Calculations on a 3-atom Ti cluster on Si(111), with one H on each top Si atom (lowest form found, including any reaction with the surface) with r2SCAN+rVV10 (remark: it reacts with the surface, and a lower structure may well be missing) yield a shortest intracluster Ti–Ti distance of 2.44 Å, a shortest distance to a surface H atom of 1.88 Å, a net Bader charge of the cluster of 3.49 e, a cluster-projected net spin moment, Hirshfeld scheme of 1.8 μ_B and an adhesion energy from a single-point free-cluster reference at the supported geometry (positive if bound) of 8.27 eV. With r2SCAN, we obtain for Co on Ti's site in tetragonal BaTiO3 in P4mm (remark: the perfect host is probably unstable at 0 K) a Bader charge on Co for defect charge state q = +3 of 1.73 e, a Bader charge on Co for defect charge state q = +2 of 1.78 e, a Bader charge on Co for defect charge state q = -1 of 1.65 e, a Bader charge on Co for defect charge state q = -2 of 1.38 e and a Bader charge on Co for defect charge state q = -3 of 1.15 e. Calculations on the reaction TaCl4(NSi2H6)(g) + e⁻ → TaCl4⁻(g) + NSi2H6(g) with r2SCAN-D4//ωB97X-D3(BJ) (remark: not checked against measurements; a ground state's spin is unsure) yield a thermodynamic threshold (T = 0 K) of 2.07 eV. With ωB97X-D3(BJ), we obtain for gaseous SiF2(OH)2 (name: difluorodihydroxysilane) a Si(center)–F(ligand) distance of 1.580 Å, a Si(center)–O(ligand) distance of 1.621 Å, a bond angle ∠(F–Si–F) of 106 degrees, a minimum F-Si-O angle of 107 degrees, a largest fluorine–silicon–oxygen bond angle of 112 degrees and a bond angle ∠(O–Si–O) of 110 degrees. With transition-state theory on ωB97M-V//PBE0-D3(BJ), we obtain for the gas-phase reaction BiF3 + H2O → BiF2(OH) + HF (remark: not checked against measurements; the saddle lies below the separated products; the barrier from the reactants' complex may be much higher) a log10(k′/s⁻¹), with k′ the pseudo-first-order rate constant at 100 Pa co-reactant and 200 °C of 1.8, a log10(k′/s⁻¹), with k′ the pseudo-first-order rate constant at 100 Pa co-reactant and 300 °C of 2.0 and a log10(k′/s⁻¹), with k′ the pseudo-first-order rate constant at 100 Pa co-reactant and 400 °C of 2.1. Calculations on N,N-dimethylaniline adsorbed on methylated amorphous SiO2 (a model of SiOCH), with 2.8 Si-CH3 and 1.4 OH per nm² (1.45 nm² cell) with transition-state theory on rev-vdW-DF2//r2SCAN+rVV10 (remark: not checked against measurements; one patch of a glass that a learned potential made; the slab may have a lower form) yield an Arrhenius E_a for molecular desorption at 250 °C of 0.73 eV, a log10 of the molecular desorption rate constant in s⁻¹ at 150 °C of 9.5, a log10 of the molecular desorption rate constant in s⁻¹ at 250 °C of 11.2, a log10 of the molecular desorption rate constant in s⁻¹ at 350 °C of 12.3 and a log10 of the molecular desorption rate constant in s⁻¹ at 450 °C of 13.1. With r2SCAN, we obtain for an O atom (bonded to 2 Ga and 1 Zn; 3.95 Å from the defect) at interstitial H (charge -1; as a hydroxyl; nearest metals Zn at 2.4 Å, Ga at 2.5 Å, In at 2.6 Å, In at 2.7 Å and Zn at 3.0 Å) in InGaZnO4 quenched into the amorphous state at 3 K ps⁻¹ (remark: not checked against measurements; a learned potential made the glass; it may ionize in a larger cell; metals trap two of the electrons, and in HSE06 such forms are almost never as stable as charge +1; includes a lasting rearrangement of the glass; without the cell's charged background, about 0.2 eV higher per unit of positive charge; with the core hole its sign may differ) an O 1s binding energy shift in the initial-state approximation, relative to the O mean in the pristine film of 0.26 eV and an initial-state O 1s core-level shift (CLS) from the same atom's binding energy in the pristine structure of 0.40 eV. With HSE06 on r2SCAN+rVV10 geometries, we obtain for Sn-substituted perovskite CaTiO3 (3 Sn on Ti sites per 8 formula units) (one quasi-random cell, stress-free) (remark: not checked against measurements) an energy with respect to 0.625 CaTiO3 + 0.375 CaSnO3 in their perovskite phases of 38.3 meV per formula unit. With ωB97M-V//ωB97X-D3(BJ), we obtain for the gas-phase dissociation Sn(iPr)(NMe2)2⁻ → Sn(NMe2)2⁻ + iPr (remark: not checked against measurements) a reaction energy for dissociation at 0 K of 2.21 eV. Calculations on a B interstitial defect in AlN (in the lowest form on its migration path) with PBEsol (remark: not checked against measurements) yield a lowest eigenvalue of the elastic dipole tensor in charge state +3, with the Fermi level at the VBM (positive for lattice expansion) of -0.8 eV, an elastic dipole tensor, middle principal component, q = +3, E_F at VBM, positive if the defect expands the lattice of -0.8 eV and a largest elastic dipole eigenvalue at charge +3, Fermi energy at the valence-band maximum (positive if the lattice expands) of 31.5 eV. Calculations on a Zn atom (bonded to 4 O; 3.55 Å from the defect) at an O vacancy (charge +2; the missing O was bonded to 2 In and 1 Zn; nearest metals Zn at 2.1 Å, In at 2.2 Å, In at 2.3 Å, In at 3.3 Å and Zn at 3.5 Å) in amorphous 2:1:3 indium-gallium-zinc oxide with HSE06 on r2SCAN geometries (remark: such values missed their lab check; a learned potential made the glass) yield a ⁶⁷Zn quadrupole coupling constant (C_Q) of 23.8 MHz. Calculations on a short-circuited Ni(110)/wurtzite AlN(0001)/Ni(110) capacitor (8 cation planes thick, fcc Ni strained to fit the film, abrupt single-domain model, at the interface that the polarization points toward) with r2SCAN+rVV10 (remark: not checked against measurements) yield an Al(film)–Ni(electrode) contacts per unit interface area of 24.0 per nm², a shortest distance from a film aluminum atom to an electrode nickel atom of 2.31 Å and a mean contact distance d(Al_film–Ni_electrode) of 2.58 Å.